First-principles data

| Formula | Symmetry | System | Functional | Remark | Result |
|---|---|---|---|---|---|
| monoclinic Sc₄SbBi₃(110) surface | P2/c | 10.6 Å thick | HISS | doubtful: it includes the strain energy of another functional's geometry | surface formation energy 0.80 J/m2 |
| tetragonal NiRh₃Ag₂Cu₆ | I4mm | - | PBEsol+DMFT | - | theoretical E_gap 0.00 eV |